{"formula": "Nb3Al", "sg": "Pm-3n", "case": "freestanding nanowire (growth direction [100], diameter 1.02 nm), 24-atom Al6Nb18 repeat unit", "xc": "PBEsol on rescaled r2SCAN geometries", "remark": "not checked against measurements", "formation energy per atom relative to the parent bulk crystal at 0 K [eV/atom]": 1.088, "effective surface energy γ_eff at 0 K (excess energy per nominal area) [J m⁻²]": 2.56}